Computed values

Compound, Space group, Case, Functional, Si-Ge bond length (4 nearest Ge atoms) [Å], Force constant k of the Si–Ge stretch (4 nearest Ge atoms) [eV/Å²]
zinc-blende GeSi, F-43m, ordered model, HSE06 hybrid DFT, 2.40, 7.7